Computed values

Within r²SCAN+rVV10, AgAlTeS (I212121) is found to have a magnetic moment of 0.00 μB per atom.